DFT results

When the (100) surface of PbHfSi2O8 (Pmma) is calculated with band alignment in G0W0 (on r²SCAN's bands), the IP (G0W0) is 9.61 eV and the G0W0 electron affinity of the most stable surface is 6.02 eV.